DFT results

| Formula | Symmetry | Functional | Remark | Enthalpy of mixing ΔH_mix from the Fm-3m end members InTe and InP [meV per atom] |
|---|---|---|---|---|
| In4PTe3 | Pm-3m, #221 | r2SCAN | doubtful: the cell and its end members may not have kept one structure | 87.85 |